DFT results

| Formula | Space group | Case | Functional | Remark | Result |
|---|---|---|---|---|---|
| Hf2Mn3Ga | R-3m | Zr substituting for Hf, 1 in 8 | PBEsol | - | density of electronic states g(E) within roughly 0.4 eV on either side of the Fermi level 1.116 states/eV per atom |
| AgCuIn2Te4 | I-42m | (100) surface, 15.8 Å film | PBEsol | - | ionization energy 5.09 eV |
| La2Ga2Te2SeS | Pm | - | r2SCAN | - | bulk modulus B 49 GPa |
| ordered Sn0.2Ge0.8Se0.6Te0.4 | Cm, #8 | neutral Te antisite on the Ge site (TeGe) (site 4 of 4), pure-element reservoirs, 30-atom supercell | HSE06 | doubtful: it includes the strain energy of another functional's geometry | ΔEf 1.78 eV |